First-principles data

Within DFT-PBEsol, In2GaAs3 (P3m1) (remark: doubtful: it includes the strain energy of another functional's geometry) is found to have a formation enthalpy of -0.20 eV per atom.